We ran r2SCAN molecular dynamics on the recoil ejection of AlF from the surface of initially bare α-Al2O3(0001), then modified (O replaced by 2 F: 5.1 per nm²) (kick along the outward normal to the group AlF as a whole with ligands that it shared with its neighbours, which has 2 Al-O, 2 Al-F and 1 F-Al bonds to the surface and whose Al lies 1.70 Å below the highest atom, 1.37 nm² cell at 0 K, one trajectory after a recoil of 16.07 eV, the departing fragment being the kicked atoms with any ligands that hung on them, less any that have broken away) and found that its restoring force on the departing fragment at 76.22 fs is 1.19 eV/Å, its restoring force on the departing fragment at 92.31 fs is 2.30 eV/Å, its restoring force on the departing fragment at 114.27 fs is 2.53 eV/Å and its restoring force on the departing fragment at 153.56 fs is 1.30 eV/Å.
We ran r2SCAN meta-GGA on InAlP$_{2}$ (P-4m2) with 1.56% of the P sites occupied by C (3.4×10²⁰ cm⁻³) (ordered alloy, periodic array of neutral dopants, at the undoped r2SCAN lattice, no spin-orbit coupling) (remark: not checked against measurements) and found that its Fermi velocity relative to that of the undoped band, corrected for supercell zone folding is 0.98, its unfolded spectral weight at the Fermi level is 97 %, its C-projected weight of the band at E$_{F}$ is 1.7 % and its site-projected band weight at the Fermi surface (replaced atom, before doping) is 1.2 %.
When a La–N defect pair (La$_\text{Zr}$–N$_\text{O}$) in monoclinic ZrO$_{2}$ (charge +1, spin 1/2, on the O site with 3 Zr at a mean 2.09 Å, about C1 symmetry, nucleus: Zr with 7 O at 2.04 to 2.31 Å, 3.15 Å from the atom with the most spin) is calculated with r2SCAN on HSE06 geometries (remark: the isotropic part lacks core polarization; in a test radical the isotropic part was over 25% off the all-electron value), the ⁹¹Zr dipolar hyperfine term T (A∥ = a$_{iso}$ + 2T) is -2.76 MHz.
We ran harmonic transition-state theory on r2SCAN+rVV10//rev-vdW-DF2 on the reaction Ti(N(CH3)2)2Cl2* → Ti(N(CH3)2)Cl2* + N(CH3)2* on Al-terminated Al3Ti(110) precovered with 8.6 Cl per nm² (1.4 nm² cell) (remark: the same calculation in rev-vdW-DF2 missed its lab check on clean surfaces' barriers; the surface itself rearranges; may include the slab's own magnetism; the program warned about an electronic state; may include a further rebuilding of the surface; the layer is metastable; only an estimate, as no saddle converged; may be too fast, as any rise to the separated fragments isn't counted) and found that its log₁₀ of the forward rate constant k$_{f}$ (s⁻¹) at 200 °C is -19.4, its log₁₀ of the forward rate constant k$_{f}$ (s⁻¹) at 300 °C is -13.3, its log₁₀ of the forward rate constant k$_{f}$ (s⁻¹) at 400 °C is -9.1 and its base-10 logarithm of the reaction probability per incident gas molecule at 300 °C, if not blocked by the layer is -25.8.
When hydrogen interstitial at the Lomer edge dislocation in cubic C (Fd$\bar{3}$m, No. 227) (Burgers vector 1/2⟨110⟩, line along ⟨110⟩, glide plane (001), core structure: 5/7 ring, one defect per 10.1 Å of line) is calculated with HSE06 on r2SCAN geometries (remark: the same calculation in r2SCAN missed its lab check in Si; the crystal between the cell's cores is strongly sheared), the dislocation binding energy of the defect with charge 0, positive if attractive is 4.04 eV, the dislocation binding energy of the defect with charge +1, positive if attractive is 3.14 eV and the dislocation binding energy of the defect with charge -1, positive if attractive is 4.96 eV.
When a Cd–vacancy defect pair (Cd$_\text{Ga}$–v$_\text{Ga}$) in zinc-blende GaP (in its lowest form at each charge) is calculated with HSE06 hybrid DFT (remark: not checked against measurements), the lowest principal value of the force dipole tensor at defect charge q = -2, Fermi level at the top of the valence band (positive when it dilates the crystal) is -21.7 eV, the middle principal elastic dipole moment at charge -2, Fermi level at VBM (sign convention: positive expands the crystal) is 0.6 eV and the highest elastic dipole principal value for the defect with charge -2, Fermi level at the top of the valence band (expansion positive) is 2.0 eV.
We ran r2SCAN with HSE06 band edges on Pd on Ti's site in Pb2ZrTiO6 (R3m) and found that its most positive stable charge is 0.00 e and its lowest stable charge state is -4 e.
We ran HISS on interstitial hydrogen near the interface of amorphous Al$_{2}$O$_{3}$ on ($\bar{2}$01) β-Ga$_{2}$O$_{3}$ (0.2 Å into the β-Ga2O3 from interface 1, bonded to 1 O at charge +1, bonded to 3 Al at charge -1) (remark: one site in one model; a metastable level in HSE06; the same calculation in HSE06 missed its lab check) and found that its ε(0/-1) − E$_{VBM}$(β-Ga$_{2}$O$_{3}$) is 3.38 eV.
We ran HSE06 on r2SCAN geometries on an In atom (neighbours O at 2.05, 2.18, 2.20, 2.21, 2.21 and 2.49 Å; nearest metal Ga at 3.11 Å; 4.61 Å from the defect) at an O vacancy (charge +1; the missing O was bonded to 3 Ga; nearest metals Ga at 1.8 Å, Ga at 1.9 Å, Ga at 2.2 Å, Zn at 2.8 Å and Ga at 3.5 Å) in a-InGaZnO (In:Ga:Zn = 1:2:1) (remark: not checked against measurements; a learned potential made the glass; this method's Ga and In couplings were 30 to 70% too small in two measured radicals; the isotropic part lacks core polarization; this form is never the stable one in HSE06) and found that its isotropic ¹¹⁵In HFCC is 45.7 MHz, its weakest principal hyperfine coupling to the indium-115 nucleus is 44.8 MHz, its ¹¹⁵In hyperfine interaction along the principal axis of second-strongest coupling is 45.2 MHz and its ¹¹⁵In A-tensor principal value (largest by absolute value) is 47.3 MHz.
When the TiC(110)/w-AlN(0001)/TiC(110) heterostructure under short-circuit boundary conditions (8 cation planes thick, rock-salt TiC strained to fit the film, single domain) is calculated with RPBE on r2SCAN+rVV10 geometries (remark: the same calculation in r2SCAN+rVV10 missed its lab check; an electrode reconstructed; an interface reacted; includes any change in the interface's bonding), the change in the interfacial barrier E$_{C}$ − E$_{F}$ on ferroelectric switching (P away from minus toward the electrode) is 0.39 eV.
When Mo on Zn's site in MgZn3Se4 (P-43m) (an ordered alloy) is calculated with HSE06 hybrid DFT (remark: less sure for a partly filled d or f shell; a charge may not be stable; the host's gap may be too narrow), the ε(0/-1) − E$_{v}$ is 2.53 eV and the E$_{c}$ − ε(0/-1) is 0.11 eV.
When an Al–N defect pair (Al$_\text{Si}$–N$_\text{O}$) in sinoite (Si$_{2}$N$_{2}$O) (charge 0, spin 1, about C1 symmetry) is calculated with HSE06 hybrid DFT, the net unpaired spin on all aluminum atoms combined is -0.01 electrons, the net unpaired spin on all nitrogen atoms combined is 1.98 electrons, the net unpaired spin on all oxygen atoms combined is 0.02 electrons and the net unpaired spin on all silicon atoms combined is 0.01 electrons.